Simulation summary

Compound & Symmetry & Functional & Result \\
\hline
KCuZnAs$_{4}$ & I$\bar{4}$m2 & r2SCAN & crystallographic density D$_{x}$ 4.69 g/cm3; E$_{hull}$ (compound itself excluded from the hull) 101 meV per atom; cohesive energy per atom 2.73 eV per atom; total DOS at the Fermi energy 0.22 per eV per atom \\
K2CdSn & Cmcm & r2SCAN & crystallographic density D$_{x}$ 3.39 g/cm3; E$_{hull}$ (compound itself excluded from the hull) -52 meV per atom; cohesive energy per atom 1.80 eV per atom \\